When Hg3VO2F6 [No. 12] is calculated with r2SCAN+U+rVV10, the formation enthalpy is -1.87 eV/atom.